Calculated properties

PBEsol gives ordered Mg0.5Zn0.5PbAs2 (I-4, tetragonal) a ΔHf of 0.0 eV per atom. r2SCAN+rVV10 gives AuPdSc2 (P4/mmm, tetragonal) a ΔHf of -0.9 eV per atom.